Simulation summary

When orthorhombic La12GaSi5 (Immm) is calculated with r2SCAN+rVV10, the shear modulus of elasticity is 21 GPa and the modulus of elasticity in tension is 55 GPa.

We ran r2SCAN on orthorhombic Mn4ScN5 (Immm) and found that its shear modulus of elasticity is 124 GPa and its modulus of elasticity in tension is 308 GPa.

When tetragonal ZnGa2GeAs4 (P-42c) is calculated with r2SCAN+rVV10, the shear modulus of elasticity is 46 GPa and the modulus of elasticity in tension is 114 GPa.

We ran r2SCAN on D8m W5Si3 and found that its shear modulus of elasticity is 136 GPa and its modulus of elasticity in tension is 353 GPa.

When YGe (Pnma) is calculated with PBEsol, the shear modulus of elasticity is 63 GPa and the modulus of elasticity in tension is 153 GPa.

We ran r2SCAN on tetragonal ZrCo7Ga16 (I4/mmm) and found that its shear modulus of elasticity is 52 GPa and its modulus of elasticity in tension is 135 GPa.

We ran PBEsol on trigonal CsSc9Se12 (P31m) and found that its shear modulus of elasticity is 17 GPa and its modulus of elasticity in tension is 43 GPa.

When triclinic KW5ReAsTe7 (P1) is calculated with r2SCAN, the shear modulus of elasticity is 19 GPa and the modulus of elasticity in tension is 50 GPa.

When B2O3 (I-43d) is calculated with r2SCAN, the shear modulus of elasticity is 5 GPa and the modulus of elasticity in tension is 12 GPa. Experiment gives B2O3 (amorphous) a Young's modulus of 17 GPa. Experiment gives B2O3 (amorphous, glass) a shear modulus of 6.55 GPa (298 K).

We ran r2SCAN+rVV10 on hexagonal CsNb3O6 (P-62m) and found that its shear modulus of elasticity is 40 GPa and its modulus of elasticity in tension is 103 GPa.

When MgV2Si21O48 (C2) is calculated with r2SCAN+rVV10, the shear modulus of elasticity is 36 GPa and the modulus of elasticity in tension is 82 GPa.

We ran r2SCAN on tetragonal Cr2SbO6 (P42/mnm) and found that its shear modulus of elasticity is 117 GPa and its modulus of elasticity in tension is 301 GPa.

When triclinic TlDy15O23(O2) (P1) is calculated with r2SCAN, the shear modulus of elasticity is 63 GPa and the modulus of elasticity in tension is 167 GPa.

When cubic Cu5CdV2O12 (Pn-3) is calculated with r2SCAN, the shear modulus of elasticity is 71 GPa and the modulus of elasticity in tension is 191 GPa.

We ran PBEsol on tetragonal Pt4Sn (P4/m) and found that its shear modulus of elasticity is 60 GPa and its modulus of elasticity in tension is 165 GPa.

When triclinic Tm2SiO5 (P-1) is calculated with r2SCAN, the shear modulus of elasticity is 76 GPa and the modulus of elasticity in tension is 195 GPa.

We ran r2SCAN on hexagonal NiPt3 (P63/mmc) and found that its shear modulus of elasticity is 64 GPa and its modulus of elasticity in tension is 176 GPa.

When tetragonal ThSiS4 (I41/amd) is calculated with r2SCAN, the shear modulus of elasticity is 26 GPa and the modulus of elasticity in tension is 70 GPa.

When hexagonal Pd2Sn3 (P63/mmc) is calculated with r2SCAN, the shear modulus of elasticity is 34 GPa and the modulus of elasticity in tension is 90 GPa.

We ran r2SCAN+rVV10 on tetragonal LaInAs (P4/nmm) and found that its shear modulus of elasticity is 30 GPa and its modulus of elasticity in tension is 77 GPa.

We ran r2SCAN+rVV10 on cubic RuTe2 (Pa-3) and found that its shear modulus of elasticity is 88 GPa and its modulus of elasticity in tension is 213 GPa.

When monoclinic In2V3Cl8 (C2/m) is calculated with r2SCAN+rVV10, the shear modulus of elasticity is 7 GPa and the modulus of elasticity in tension is 19 GPa.

We ran r2SCAN+rVV10 on monoclinic Ga12SbAs2P9 (Cm) and found that its shear modulus of elasticity is 53 GPa.

When trigonal Li5Ta6Se12 (P-31m) is calculated with r2SCAN, the shear modulus of elasticity is 44 GPa and the modulus of elasticity in tension is 107 GPa.